Simulation summary

Task: estimate the RPBE on r2SCAN+rVV10 geometries result for Pd adatom on a free-standing 1H-MoS2 monolayer with a V_S2 column vacancy (top and bottom S of the same column missing) (remark: not checked against measurements).
Answer: through-sheet diffusion barrier from where the atom lands 4.16 eV

Q: What does RPBE on r2SCAN+rVV10 geometries give for one Pb atom on free-standing graphene with a Stone-Wales defect (remark: not checked against measurements)?
A: The through-sheet diffusion barrier from where the atom lands is 8.48 eV.

Q: What does r2SCAN+rVV10 give for one Ag atom on free-standing graphene with a 21.8° tilt boundary of pentagons and heptagons (remark: not checked against measurements)?
A: The through-sheet diffusion barrier from where the atom lands is 7.70 eV.

Q: What does rev-vdW-DF2 on r2SCAN+rVV10 geometries give for one Mn atom on a free-standing pristine HfSe2 monolayer with the octahedral 1T structure (remark: not checked against measurements)?
A: The through-sheet diffusion barrier from where the atom lands is 1.76 eV.

Task: estimate the rev-vdW-DF2 on r2SCAN+rVV10 geometries result for Sn single atom on defective free-standing 1H-MoSe2 monolayer with a four-atom vacancy (1 Mo + 3 neighbouring Se) cut from the upper side (remark: not checked against measurements; the top is a crossing of two electronic states; assumes that the spin changes freely; leaving the opening costs more).
Answer: activation energy for passing through the sheet from above, starting from the landing site 0.41 eV and out-of-plane diffusion barrier across the sheet from the bottom side, from the landing site 0.57 eV

Q: What does r2SCAN+rVV10 give for Fe adatom on a free-standing 1H-WSe2 monolayer with a V_Se2 column vacancy (top and bottom Se of the same column missing) (remark: not checked against measurements; assumes that the spin changes freely; leaving the opening costs more)?
A: The through-sheet diffusion barrier from where the atom lands is 1.91 eV.

Q: What does r2SCAN+rVV10 on rev-vdW-DF2 geometries give for isolated Al atom on defective free-standing ML 1H-TaS2 (one V_S, upper S sublayer) (remark: not checked against measurements; noisy, as this method makes the sheet falsely magnetic)?
A: The activation energy for passing through the sheet from above, starting from the landing site is 3.01 eV and the out-of-plane diffusion barrier across the sheet from the bottom side, from the landing site is 2.59 eV.

Task: estimate the r2SCAN+rVV10 result for Zn adatom on free-standing 1H-MoS2 monolayer with a MoS_6 vacancy, one Mo removed with all six nearest S (remark: not checked against measurements; the empty opening is metastable; the atom falls into the opening, which then holds it; leaving the opening costs more).
Answer: through-sheet diffusion barrier from where the atom lands 0.00 eV

Q: What does rev-vdW-DF2 on r2SCAN+rVV10 geometries give for one In atom on free-standing monolayer h-BN with a V_B + 3 O complex (single B vacancy, 3 rim atoms replaced by O) (remark: not checked against measurements)?
A: The through-sheet diffusion barrier from where the atom lands is 4.88 eV.

Q: What does RPBE on r2SCAN+rVV10 geometries give for Pd on free-standing pristine graphene under +4% biaxial strain (tensile) (remark: not checked against measurements)?
A: The through-sheet diffusion barrier from where the atom lands is 9.43 eV.

Q: What does r2SCAN+rVV10 give for a single Zn adatom on freestanding graphene with a divacancy passivated by 4 H atoms, one per edge atom (remark: not checked against measurements)?
A: The through-sheet diffusion barrier from where the atom lands is 2.53 eV.

Q: What does rev-vdW-DF2 on r2SCAN+rVV10 geometries give for one Re atom on free-standing monolayer h-BN with a single N vacancy (remark: not checked against measurements; leaving the opening costs more)?
A: The activation energy for passing through the sheet from above, starting from the landing site is 3.69 eV and the out-of-plane diffusion barrier across the sheet from the bottom side, from the landing site is 3.68 eV.